First-principles data

Al$_{7}$BN$_{8}$ in Cm, Cr$_{\mathrm{Al}}$, atomically ordered alloy, substitution at the 4b Wyckoff site, 4 neighbouring N atoms, average site–N distance 1.90 Å
functional: r2SCAN with HSE06 band edges
remark: less sure for a partly filled d or f shell; the host's gap may be too narrow; this method missed its lab check
(+/2+) double donor level above the valence band: 1.24 eV
(+/2+) double donor level below the conduction band: 3.84 eV
(0/+) donor level above the valence band: 2.80 eV
(0/+) donor level below the conduction band: 2.28 eV
(-/0) acceptor level above the valence band: 3.60 eV
(-/0) acceptor level below the conduction band: 1.49 eV

tantalum disilicide in P6$_{2}$22, O$_{\mathrm{i}}$, another low-energy site, O with 2 Si and 2 Ta neighbors, 1.40 Å from the nearest ideal Si lattice position
functional: RPBE on rescaled r2SCAN geometries
remark: not checked against measurements
E − E$_{ref}$ (no ZPE, ref. = most stable site in r2SCAN, with O adjacent to 2 Si): 0.07 eV

fluorinated m-HfO$_{2}$(001) with 7.6 bridging F/nm², F atom (in C5HF6O2; bonded to C; F-C 1.33 Å; one of 3 alike) of reacted hexafluoroacetylacetone (enol) (split into C5HF6O2 (on Hf) and H (on O)), adsorption density 0.95 nm⁻²
functional: PBEsol ΔSCF on r2SCAN+rVV10 geometries
remark: not checked against measurements; one of several forms of this termination; the surface is metastable, as it has a lower form; other products may be lower
core-level F 1s binding-energy shift (relative to F bonded to C in gaseous Hhfac, F-C 1.35 Å): -0.64 eV

the reactant complex of the gas-phase oxidative addition RhCp + HBr → RhHCpBr, triplet
functional: ωB97M-V//ωB97X-D3(BJ)
remark: not checked against measurements
enthalpy minus the summed enthalpies of the isolated reactants, all at 298 K: -54.7 kJ mol⁻¹